Calculated properties

crystal & symmetry & case & theory & E_vac − EF [eV] \\
\hline
tetragonal Ta3TiC4 (tantalum titanium carbide) & I4/mmm & (100) surface plane, 11.0 Å slab & TM & 3.6 \\